Computed values

clean Ru(0001), reaction Ru(acac)3 → C15H20O6Ru* + H* (by C-H scission; Ru(acac)3 = tris(acetylacetonato)ruthenium) at a full inhibitor layer of bis(dimethylamino)dimethylsilane (bound by SiMe2(NMe2)2 → SiC6H17N2* + ½ H2; 1.9 per nm²), 1.57 nm² supercell | r²SCAN+rVV10 | Bader charge on the reacting Ru atom in the transition state: 0.01 e | Bader charge on the reacting C atom in the transition state: -0.19 e | Bader charge on the reacting H atom in the transition state: -0.07 e